Calculated properties

compound  system  method  remark  initial-state contribution to the V 2p3/2 core-level shift relative to V bonded to O and 3 Cl in gaseous VOCl$_3$ [eV]
α-cristobalite SiO$_2$(101) with 4.9 Q³ silanols/nm²  V atom (in Cl3V; bonded to 3 Cl, and to 2 O of the surface) of the adsorbed product of the step O-H* + VCl4 → O-VCl3* + HCl, coverage = 0.61/nm2  r²SCAN ΔSCF on r²SCAN+rVV10 geometries  not checked against measurements; the product may have lower forms; about the mean of a spin-split line; less sure for a transition metal in a compound  -0.80